Calculated properties

Formula	Symmetry	Theory	Mean distance from C to its nearest neighbour [Å]
W2B2C	Imm2	r²SCAN	1.664
GdCoC2	Cc, no. 9	PBEsol	1.384
Ta2Mo4B3C	Amm2, no. 38	r²SCAN	1.946